compound; case; functional; remark; ΔE_B(Hf 4f7/2) relative to the substrate line [eV]; initial-state term of ΔE_B(Hf 4f7/2) relative to the substrate line [eV]; final-state contribution to the Hf 4f7/2 core-level shift relative to the substrate peak [eV]
bare a-HfO2; "surface Hf atom (bonded to 5 O, and to O of the adsorbate; 1.7 Å below the adsorbate-free surface's top heavy atom) beside reacted acetic acid (split into C2H3O2 (on Hf) and H (on O)), areal coverage of 0.84 per square nanometer"; r²SCAN ΔSCF on r²SCAN+rVV10 geometries; "its lab check passed, but had no case like this; one small patch, and a learned potential made the glass; other products may be lower; less sure for a transition metal in a compound"; 0.25; 0.16; 0.09